DFT results

Compound, Theory, ΔEf [eV atom⁻¹]
rhombohedral Th2Co7, DFT (r2SCAN), -0.04